First-principles data

Ga2In6Se6TeS, two-dimensional crystal / optB86b-vdW (remark: doubtful) / EA 4.48 eV
ZrHfP2Cl2, two-dimensional crystal / HSE06@PBE (remark: doubtful: the step to a band edge, which was taken from another method's bands, may not hold here) / EA 4.22 eV
(010)-oriented Sn2Ge2C surface in Cm, No. 8, 7.9 Å thick film / PBEsol+D3(BJ) / EA 4.16 eV
1T-SnSSe, two-dimensional crystal, 3-layer-thick film / PBE+D3(BJ) (remark: doubtful) / EA 5.71 eV
(100)-oriented monoclinic NbAlO4 surface, 11.6 Å thick film / PBEsol / EA 4.37 eV
(010)-oriented Ag2Na3Cl5 surface in Immm, No. 71, 11.0 Å thick film / PBEsol / EA 3.13 eV
MoO3, P substituting for O (site 1 of 3) in a sheet, 8.33% P / LDA (remark: doubtful) / EA 7.29 eV
(111)-oriented Si-I surface, 9.5 Å film with H-terminated surfaces / revTPSS / EA 3.78 eV
NiClI in R3m, sheet, 1 layer / r2SCAN+rVV10 (remark: doubtful) / EA 4.48 eV
SnSe, slab cut parallel to the (001) plane, with a thickness of about 12 Å / r2SCAN+rVV10 / EA 3.65 eV
(111)-oriented antifluorite K2S surface, 4.2 Å thick film / HSE06@PBE / EA 1.13 eV
(100)-oriented NbYO4 surface in P21, No. 4, 10.2 Å thick film / PBEsol / EA 4.01 eV
In2SeS in R3m, No. 160, two-dimensional crystal, 4-layer-thick film / LDA (remark: doubtful) / EA 5.53 eV
(110)-oriented zincblende CdO surface, 5.4 Å thick film / PBE / EA 4.71 eV
(010)-oriented TiZrS4 surface in P21/m, No. 11, 5.6 Å thick film / PBEsol / EA 5.43 eV
(110)-oriented AgLiCl2 surface in P4/mmm, No. 123, 8.0 Å thick film / PBEsol / EA 3.66 eV
Mo2S2SeTe in Pm, No. 6, two-dimensional crystal, 2-layer-thick film / HSE06@PBE (remark: doubtful) / EA 3.19 eV
(11-20)-oriented Al2GaAsSb2 surface in P3m1, No. 156, 8.6 Å thick film / PBE / EA 4.03 eV
(010)-oriented CsO surface in Immm, No. 71, 9.5 Å thick film / HSE06@PBE / EA 1.03 eV
(0001)-oriented phenacite-type Ge3N4 surface, 4.7 Å thick film / PBE / EA 5.71 eV
(110)-oriented ZnCl2 surface in I-42d, No. 122, 5.8 Å thick film / HSE06@PBE / EA 2.58 eV
(11-20)-oriented Ge2TeSe surface in R3m, No. 160, 10.1 Å thick film / PBEsol / EA 4.26 eV
(10-10)-oriented ZnMgSe2 surface in P63mc, No. 186, 10.8 Å thick film / PBE0@PBE / EA 3.44 eV
(001)-oriented KSbS2 surface in C2/c, No. 15, 8.8 Å thick film / PBE0@PBE / EA 2.63 eV
(11-20)-oriented BiCsF6 surface in R-3, No. 148, 12.4 Å thick film / PBE+D3(BJ) / EA 6.86 eV
GaAlN2 in P3m1, (11-20) surface, 6.3 Å film / HSE06@PBE / EA 3.34 eV
(11-20)-oriented Zn2MgO3 surface in P3m1, No. 156, 6.5 Å thick film / PBEsol / EA 3.90 eV
(010)-oriented Cs2O6BrCl surface in Cm, No. 8, 9.6 Å thick film / HSE06@PBE / EA 1.75 eV
Si5C3, sheet / HSE06 / EA 3.13 eV
Mo3S5Se in Cm, sheet, 2 layers / LDA (remark: doubtful) / EA 4.44 eV
(001)-oriented CdSb4 surface in P21/c, No. 14, 13.6 Å thick film / PBE / EA 4.62 eV
MoWTe4 in C2/m, No. 12, two-dimensional crystal, 3-layer-thick film / HSE06@PBE / EA 3.51 eV